Computed values

TbMnGe (space group Pnma) by r²SCAN => E_form -0.71 eV/atom